First-principles data

compound	space group	case	theory	remark	result
AgErSn	P6_3mc	(10-12) slab	RPBE	-	RPBE-calculated hydrogen adsorption energy ΔE_H* -0.49 eV; *OH adsorption energy ΔE from RPBE -1.81 eV; H adsorption energy minus OH adsorption energy (RPBE) 1.32 eV
Hf2OZr2	P4/mmm	(111) slab, slab: large	RPBE	-	RPBE-calculated hydrogen adsorption energy ΔE_H* -1.26 eV
Al3MnNi4	R-3m	(01-18) slab	RPBE	-	RPBE-calculated hydrogen adsorption energy ΔE_H* -0.51 eV; RPBE-calculated sulfur adsorption energy ΔE_S* -1.99 eV; DFT-RPBE ΔΔE_ads(H − S) 1.48 eV
P4Pd2Ra	I4/mmm	(211) slab	RPBE	-	RPBE-calculated hydrogen adsorption energy ΔE_H* 0.23 eV
Pt5SiSn	P4/mmm	(112) slab	RPBE	-	RPBE-calculated hydrogen adsorption energy ΔE_H* -0.60 eV; *OH adsorption energy ΔE from RPBE -0.21 eV; H adsorption energy minus OH adsorption energy (RPBE) -0.40 eV
Ba2Pd10H	Cmm2	-	RPBE	−0.70 eV and −0.43 eV on other faces	RPBE-calculated hydrogen adsorption energy ΔE_H* -0.40 eV
Pt3Te8	R-3	(10-10) slab	RPBE	relaxed again to a volume 8% larger than its try's	RPBE-calculated hydrogen adsorption energy ΔE_H* 0.04 eV; DFT-RPBE ΔΔE_ads(H − O) -1.53 eV
Mg2Te3Zn	Cc	(010) slab	RPBE	-	RPBE-calculated hydrogen adsorption energy ΔE_H* 1.64 eV
Sc2O	I41/amd	(001) surface	RPBE	-	RPBE-calculated hydrogen adsorption energy ΔE_H* -0.76 eV
BiGaSn2	I-42d	(001) slab	RPBE	relaxed again to a volume 10% larger than its try's	RPBE-calculated hydrogen adsorption energy ΔE_H* 0.26 eV
GeHoIr	Pnma	(101) slab	RPBE	-	RPBE-calculated hydrogen adsorption energy ΔE_H* -0.71 eV; RPBE-calculated sulfur adsorption energy ΔE_S* -2.23 eV; DFT-RPBE ΔΔE_ads(H − S) 1.52 eV
Ga6Y	P4/nbm	(201) slab	RPBE	-	RPBE-calculated hydrogen adsorption energy ΔE_H* 0.01 eV; *OH adsorption energy ΔE from RPBE -0.77 eV; H adsorption energy minus OH adsorption energy (RPBE) 0.78 eV
CTi3Tl	Pm-3m	(100) slab	RPBE	-	RPBE-calculated hydrogen adsorption energy ΔE_H* -0.67 eV; *OH adsorption energy ΔE from RPBE -1.816 eV; H adsorption energy minus OH adsorption energy (RPBE) 1.14 eV
Y2Zr2N3	C2/m	(31-1) surface	RPBE	-	RPBE-calculated hydrogen adsorption energy ΔE_H* -0.77 eV; *OH adsorption energy ΔE from RPBE -1.871 eV; H adsorption energy minus OH adsorption energy (RPBE) 1.11 eV
CsCl-type MgY	-	(100) slab	RPBE	-	RPBE-calculated hydrogen adsorption energy ΔE_H* -0.647 eV; *CO adsorption energy ΔE from RPBE -3.14 eV; H adsorption energy minus CO adsorption energy (RPBE) 2.49 eV
Er2TeS	R3m	(01-12) surface	RPBE	-	RPBE-calculated hydrogen adsorption energy ΔE_H* -0.80 eV
As3GeInZn	I-42d	(110) slab, slab: large	RPBE	-	RPBE-calculated hydrogen adsorption energy ΔE_H* -0.02 eV; RPBE-calculated nitrogen adsorption energy ΔE_N* 1.68 eV; DFT-RPBE ΔΔE_ads(H − N) -1.70 eV
stannite Cu2CdSnSe4	I-42m	(001) surface	RPBE	relaxed again to a volume 9% larger than its try's	RPBE-calculated hydrogen adsorption energy ΔE_H* 0.89 eV
PPd2Pt	Pnma	(011) slab	RPBE	-	RPBE-calculated hydrogen adsorption energy ΔE_H* -0.15 eV
IrNiZr	Imma	(101) slab, slab: large	RPBE	-	RPBE-calculated hydrogen adsorption energy ΔE_H* -0.923 eV
HfZrN	P3m1	(0001) surface, slab: large	RPBE	-	RPBE-calculated hydrogen adsorption energy ΔE_H* -1.32 eV; *OH adsorption energy ΔE from RPBE -2.42 eV; H adsorption energy minus OH adsorption energy (RPBE) 1.10 eV
Al4NiZn	I4_1/amd	(112) slab	RPBE	-	RPBE-calculated hydrogen adsorption energy ΔE_H* -0.23 eV; RPBE-calculated nitrogen adsorption energy ΔE_N* -0.33 eV; DFT-RPBE ΔΔE_ads(H − N) 0.10 eV
Ga2Mn	P4/mmm	(100) slab	RPBE	-	RPBE-calculated hydrogen adsorption energy ΔE_H* -0.27 eV; *OH adsorption energy ΔE from RPBE -0.28 eV; H adsorption energy minus OH adsorption energy (RPBE) 0.00 eV
GaPt4Zn3	I4/mmm	(114) slab	RPBE	-	RPBE-calculated hydrogen adsorption energy ΔE_H* -0.21 eV; RPBE-calculated sulfur adsorption energy ΔE_S* -0.917 eV; DFT-RPBE ΔΔE_ads(H − S) 0.71 eV